Calculated properties

[rev-vdW-DF2] Ge3Si3Ta2W (space group C2), neutral vacancy on the Ta sublattice (VTa), cell size N_atoms = 27: average DOS within approximately ±0.4 eV of the Fermi level = 0.304 states/eV per atom
[GAM] Cu-Zn-Al compound Cu5Zn2Al, (100)-oriented film, approximately 7 Å in thickness, {110}-oriented in the parent tetragonal frame, tin in place of the outermost aluminum (remark: doubtful): average DOS within approximately ±0.2 eV of the Fermi level = 0.355 states/eV per atom
[PBEsol] iridium indium oxide IrIn2O6 (space group P42/mnm), (001)-oriented surface, t_film = 4.9 Å (remark: doubtful): surface energy per unit area = 1.68 J/m^2
[mBEEF] barium cobalt oxide Ba5Co5O14 (space group P-3m1), C-on-O substitution (CO) (site 1 of 3), 1/14 substitution: net magnetic moment of the simulation cell (spin only) = 11 Bohr magnetons, maximum spin magnetic moment on a single atom = 2.953 Bohr magnetons
[PET-MAD-S 1.6 (machine-learned potential)] AlAsGaSb(11-20) slab (space group R3m), t_film = 4.2 Å: surface energy per unit area = 0.53 J/m^2
[PBEsol] lithium copper silver oxide Li10CuAgO8 (space group C2/m): enthalpy of formation = -1.59 eV per atom
[PBEsol] manganese silver sulfide MnAg3S4 (space group I-42m), (100)-oriented surface, t_film = 8.4 Å: WF = 5.46 eV
[r2SCAN+SOC] Ba8Ca (space group I4/mmm), (100) surface, 12.8 Å film: WF = 2.33 eV
[LDA] Ca8Rh (space group Fm-3m), (111) surface, 19.1 Å film (remark: doubtful): average DOS within approximately ±0.2 eV of the Fermi level = 0.961 states/eV per atom
[r²SCAN] barium copper oxide Ba2CuO4 (space group I4/mmm): enthalpy of formation = -1.94 eV per atom
[PBEsol+D3(BJ)] strontium boride SrB6 (space group Pm-3m), (110)-oriented surface, t_film = 11.8 Å (remark: doubtful: it includes the strain energy of another functional's geometry): surface energy per unit area = 3.41 J/m^2
[r²SCAN] CoAuSn2 (space group P-3m1), Ni substituting for Co, 1 in 9: a-axis length = 4.097 angstrom, c-axis length = 5.311 angstrom, average distance from the dopant site to its 8 nearest neighbors = 2.634 angstrom, per-atom volume change ΔV/V0 = 0.175 %
[PET-OMat-S (machine-learned potential)] V-Co-Ru compound V4Co3Ru (space group Im-3m): enthalpy of formation = -0.11 eV per atom
[r2SCAN+rVV10] La2GeI2 (space group P-3m1), sheet, 1 layer: ionization potential = 5.07 eV
[r2SCAN+SOC] Ta-Pt compound Ta5Pt (space group C2/m), (100)-oriented surface, t_film = 14.4 Å (remark: doubtful: it includes the strain energy of another functional's geometry): surface energy per unit area = 3.64 J/m^2
[r²SCAN] Cs2Cu2Cd2Se3S (space group Cm): conduction-band effective mass = 0.31 mₑ
[SOGGA] barium ruthenium aluminum oxide Ba2RuAlO6 (space group R-3m), neutral vacancy on the Ba sublattice (VBa) (site 1 of 2), pure-element reservoirs, 40-atom supercell (remark: not the ground state; doubtful: it includes the strain energy of another functional's geometry): E_f = 7.23 eV
[r2SCAN+D3(BJ)] S3Sn2Te (space group P3m1), Bi-on-Te substitution (BiTe), 1/4 substitution: a-axis length = 3.746 angstrom, c-axis length = 12.73 angstrom, average distance from the dopant site to its 3 nearest neighbors = 2.919 angstrom, per-atom volume change ΔV/V0 = 2.015 %
[PBEsol] Sc-Zn compound ScZn2 (space group P63/mmc), (10-10)-oriented surface, t_film = 9.0 Å: average DOS within approximately ±0.2 eV of the Fermi level = 0.910 states/eV per atom
[rev-vdW-DF2] GeSSe (space group P21/c): conduction-band effective mass = 0.61 mₑ
[PBEsol] AsCoNdO(101) slab (space group P4/nmm), t_film = 3.5 Å: ⟨dNN⟩ = 2.191 angstrom, height difference between the highest and lowest nuclei in the film = 3.181 angstrom, minimum interatomic distance = 2.156 angstrom
[PBEsol] manganese iron gallium carbide Mn2FeGaC (space group P2/m), B-on-C substitution (BC), 1/6 substitution (remark: doubtful: it relaxed to a cell whose proportions differ from the given one's by over 8%): average DOS within approximately ±0.4 eV of the Fermi level = 0.852 states/eV per atom, spin polarization P close to the Fermi level = -26.28 %, net magnetic moment of the simulation cell (spin only) = 20.65 Bohr magnetons, maximum spin magnetic moment on a single atom = 1.334 Bohr magnetons
[SevenNet-0 (machine-learned potential)] MnFe3PtNi3 (space group P4mm): compression modulus = 164 GPa
[AK13] LiI (space group Fm-3m): computed widest gap in the density of states around EF = 6.574 eV, computed HOMO-LUMO energy gap ΔEHL = 6.574 eV [observed: band gap 6.0 eV]
[PBEsol] monoclinic Ga2Se3, Cu-on-Ga substitution (CuGa) (site 2 of 2), 1/12 substitution (remark: doubtful): net magnetic moment of the simulation cell (spin only) = 0.105 Bohr magnetons, maximum spin magnetic moment on a single atom = 0.030 Bohr magnetons
[HSE06] Al6AsP3Sb2 (space group P3m1), neutral antisite P on the Al sublattice (PAl) (site 1 of 6), pure-element reservoirs, 48-atom supercell: E_f = 1.84 eV
[PBEsol] PS4Sc4 (space group I4/m) (remark: without LO-TO splitting): top zone-centre optical mode = 358 cm⁻¹
[HSE06] Ag-Cu-Al compound AgCu3Al3 (space group R3m) (remark: doubtful: it includes the strain energy of another functional's geometry): enthalpy of formation = 0.03 eV per atom
[optB88-vdW] magnesium scandium sulfide MgSc3S (space group Pm-3m), Mn-on-Mg substitution (MnMg), 1/8 substitution: spin polarization P close to the Fermi level = -4.34 %, net magnetic moment of the simulation cell (spin only) = 3.279 Bohr magnetons, maximum spin magnetic moment on a single atom = 3.676 Bohr magnetons
[r2SCAN+D3(BJ)] STe5 (space group P1): enthalpy of formation = 0.01 eV per atom
[PET-OMAD-S+D3(BJ) (machine-learned potential)] AuGaTe2 (space group Ibam) (remark: doubtful: it relaxed to a cell whose proportions differ from the given one's by over 8%; without LO-TO splitting): top zone-centre optical mode = 232 cm⁻¹
[BEEF-vdW] strontium calcium indium nitride SrCaInN (space group Cmcm), (001)-oriented surface, t_film = 4.9 Å (remark: doubtful: it includes the strain energy of another functional's geometry): surface energy per unit area = 0.53 J/m^2